First-principles data

Calculations on tetragonal GeSb2Se4 (#119) with DFT-PBE yield a volume of 26.6 Å^3/atom.
Calculations on hexagonal PbSrSn2O6 (#187) (P = 3 GPa) with PET-OMat-S (machine-learned potential) yield a volume of 15.1 Å^3/atom.